NpNaCO5 [Pmn2_1, #31] by r2SCAN0 (remark: doubtful) => theoretical largest gap near EF 5.599 eV
Cd4SSeTe2 [P-4m2, #115], neutral antisite tellurium on the selenium sublattice, 32-atom simulation cell by hybrid DFT (HSE06) => theoretical largest gap near EF 1.374 eV, theoretical energy gap between occupied and unoccupied states 1.374 eV
Zr3Ba4O10 [I4/mmm, #139] by hybrid DFT (HSE06) => theoretical largest gap near EF 4.680 eV, theoretical energy gap between occupied and unoccupied states 4.680 eV
PbBi2CdO6 [R3, #146], phosphorus on the oxygen site (site 1 of 2), 1 in every 24 substituted by hybrid DFT (HSE06) => theoretical largest gap near EF 1.222 eV, theoretical energy gap between occupied and unoccupied states 1.222 eV, net magnetic moment of the simulation cell (spin only) 1 μB, max. atomic spin moment ms 0.408 μB
Zn2Cd4S5Te [P1, #1] by hybrid DFT (HSE06) => theoretical largest gap near EF 1.238 eV, theoretical energy gap between occupied and unoccupied states 1.238 eV
Al2MgGeN4 [I-42m, #121], neutral aluminum vacancy, 40-atom simulation cell by DD-RSH-CAM (remark: doubtful) => theoretical largest gap near EF 1.840 eV
Al5GaN5P [R3, #146], boron on the aluminum site (site 1 of 3), 1 in every 10 substituted by DFT (PBEsol) => theoretical largest gap near EF 2.175 eV, theoretical energy gap between occupied and unoccupied states 2.175 eV
Ti5Pt4NiGe5 [Cm] by vdW-DF-cx => theoretical largest gap near EF 0.813 eV, theoretical energy gap between occupied and unoccupied states 0.813 eV
ZrPbSc2O6 [R3, #146], neutral interstitial lead, 30-atom simulation cell by DFT (r2SCAN) => theoretical largest gap near EF 0.933 eV, theoretical energy gap between occupied and unoccupied states 0.364 eV
InGaAl2O6 [R-3] by B1WC => theoretical largest gap near EF 4.735 eV, theoretical energy gap between occupied and unoccupied states 4.735 eV
Sr2AlBiO6 [P21/c], Sn substituting for Al, 1 in 4 by hybrid DFT (HSE06) => theoretical largest gap near EF 2.187 eV, theoretical energy gap between occupied and unoccupied states 0.000 eV
Li8TeSe3O16 [P2, #3], neutral lithium vacancy (site 5 of 5), 28-atom simulation cell by RS-DDH (remark: doubtful: the cell, or its vacuum, may be too small for this result) => theoretical largest gap near EF 3.966 eV, theoretical energy gap between occupied and unoccupied states 3.966 eV, max. atomic spin moment ms 0.447 μB